Simulation summary

hybrid DFT (HSE06) gives CuGeSr in I41md, no. 109 (remark: without LO-TO splitting) a highest optical phonon frequency at Γ of 194 cm-1.